At the GGA-PBEsol level, neutral O at an interstitial site (O_i) in PtNi6Sn (space group P-6m2) (24-atom host supercell, chemical potentials taken from the elemental phases) shows a formation energy of 1.1 eV.

According to GGA-PBEsol, Ti2NbRu6Al3 (space group P-3m1) has a lowest optical phonon at the zone centre (negative if imaginary) of 103.0 cm⁻¹.

According to GGA-PBEsol, the neutral Si vacancy (V_Si) (site 1 of 5) in SnSi5C6 (space group Cm) (36-atom supercell) (remark: doubtful: the moment doesn't fit the electron count, so bands are partly filled on this k-mesh) has a net spin moment of the cell of 1.11 μB and a largest spin moment on one atom of 0.278 μB.

At the HSE level, the FrYO2(11-20) surface (space group P63/mmc) (7.1 Å thick film) shows a surface energy of 0.5 J/m².

According to GGA-PBEsol, the AgInS2(100) surface (space group Pmn21) (10.3 Å thick film) has a surface energy of 0.3 J/m².

According to rev-vdW-DF2, ZnRe2O8 (space group P-3m1) has a mean electron effective mass of 2.77 electron masses.

At the r²SCAN level, BaCu2P4 (space group I4/mmm) shows a volume of 19 Å³ per atom.

At the GGA-PBEsol level, the ordered Rb0.4Na0.6Br(010) surface (space group C2/m) (8.9 Å thick film) shows an ionization potential of 5.5 eV.

At the BEEF-vdW level, SrCuMnSe3 (space group P21/m) shows a density of states within about 0.4 eV of the Fermi level of 0.378 states/eV per atom, a spin polarisation near the Fermi level of 85.28 % and a largest spin moment on one atom of 3.741 μB.

According to HSE06+BSE, delafossite AgAlO2 (space group R-3m) has a median energy of the optical transitions of 5.156 eV.

According to PET-OMat-S (machine-learned potential), the CeCrS3(010) surface (space group Pnma) (3.7 Å thick film) has a surface energy of 0.4 J/m².

According to r²SCAN, a neutral P-on-Si antisite defect (P_Si) in ZrCuSiP (space group P4/nmm) (32-atom supercell) (remark: doubtful) has a density of states within about 0.4 eV of the Fermi level of 0.196 states/eV per atom.

According to r2SCAN+rVV10, a neutral Co-on-Sc antisite defect (Co_Sc) in Sc2CoAl3 (space group P63/mmc) (36-atom supercell) has a spin polarisation near the Fermi level of -9.86 % and a largest spin moment on one atom of 1.819 μB.

According to PBEsol+DMFT, the YNiSiN(100) surface (space group P4/nmm) (5.4 Å thick film) has a largest lasting moment of a d shell in the paramagnet of 0.067 μB, a largest instantaneous moment of a d shell of 0.977 μB and a mass enhancement of the quasiparticles of 1.133.

At the r²SCAN level, Mn6FeCo5 (space group Immm) (remark: doubtful: the cell isn't fully relaxed) shows a volume of 12 Å³ per atom.

According to PET-OMAD-S (machine-learned potential), In on the Hg site (In_Hg) in HgSbTeI (space group Cm) (sublattice concentration 1/6) has a substitution energy of 0.0 eV.

According to r2SCAN+rVV10, the BaCaPb(101) surface (space group P4/nmm) (17.8 Å thick film) has a surface energy of 0.9 J/m².

At the r2SCAN+SOC level, La substituting for Sr (15-fold site) in Sr3Ir2Ga4 (space group C2/m) (1 in 12) (remark: doubtful: it includes the strain energy of another functional's geometry) shows a substitution energy of -0.8 eV.

At the HSE level, the RbSnCl3(001) surface (space group P21/m) (7.8 Å thick film) shows a calculated smallest direct gap of 4.799 eV.

At the GGA-PBEsol level, a (110)-oriented slab of IrIn2 (film thickness ~9 Å) shows a work function of 4.4 eV.

At the HISS level, CrPt5 (space group Cmmm) shows a net magnetic moment of 0.9 μB per atom.

According to r2SCAN+SOC, the Ag5BiTe6(010) surface (space group C2/m) (18.6 Å thick film) has a work function of 4.8 eV.

According to r2SCAN+rVV10, Nb8Ni (space group I4/mmm) has a density of states within about 0.4 eV of the Fermi level of 0.970 states/eV per atom.

At the GGA-PBEsol level, Si on the Al site (Si_Al) in Hf2WAl3 (space group R-3m) (sublattice concentration 1/12) shows a density of states within about 0.4 eV of the Fermi level of 0.625 states/eV per atom.

At the PET-OMat-S (machine-learned potential) level, a neutral Se vacancy (site 1 of 7) in Zn8SSe7 (space group P3m1) (48-atom cell, from the pure elements) shows a formation energy of 3.6 eV.

At the rVV10 level, the (10-11) surface of UHg2 (space group P6/mmm) (9.8 Å film) shows a calculated band gap of 0.0 eV.

According to GGA-PBEsol, the BaCuGa3(100) surface (space group I4mm) (8.8 Å thick film) (remark: doubtful) has a density of states within about 0.2 eV of the Fermi level of 0.641 states/eV per atom.

According to HSE, the neutral Hf vacancy (Vac_Hf) (site 2 of 2) in Hf4VC5 (space group I4/mmm) (50-atom supercell) has a density of states within about 0.4 eV of the Fermi level of 0.219 states/eV per atom.

According to GGA-PBEsol, neutral H at an interstitial site (H_i) in RbMgIrCl6 (space group P312) (27-atom supercell) has a net spin moment of the cell of 1 μB.

According to BEEF-vdW, the In3Cu2Co2Sb3(11-20) surface (space group P3m1) (4.1 Å thick film) (remark: doubtful: it includes the strain energy of another functional's geometry) has a surface energy of 0.6 J/m².

According to DFT-LDA, a (001)-oriented slab of IrRh2 (approximately 11 Å thick, with Pt on the outermost Ir sites) has a density of states within about 0.2 eV of the Fermi level of 1.324 states/eV per atom.

At the HISS level, the (001) surface of YZr4N4 (space group I4/m) (9.1 Å film) shows a density of states within about 0.2 eV of the Fermi level of 0.407 states/eV per atom.